Simulation summary

Crystal  Space group  Functional  Remark  Result
BaIr2B2  I4/mmm  r²SCAN  -  critical temperature Tc (Coulomb pseudopotential μ* = 0.10) 0.11 K; critical temperature Tc (Coulomb pseudopotential μ* = 0.16) 0.00 K
Ag2ZnSnS4 (AZTS)  I-42m  r²SCAN + spin-orbit coupling  The undoped crystal's own electrons and holes change the coefficient by 10 μV/K or more up to 10¹⁸ per cm³ at 600 K and up to 10¹⁹ at 900 K, and the second set's often at heavier doping and lower temperature too. Those values, of which some even have their sign reversed, hang on the gap, and on giving electrons and holes the same relaxation time. r2SCAN usually makes a gap too narrow. HSE06 gives these bands a gap of 1.34 eV  intrinsic charge-carrier density (ni, 600 K) 5e+16 cm⁻³; intrinsic charge-carrier density (ni, 900 K) 9.3e+17 cm⁻³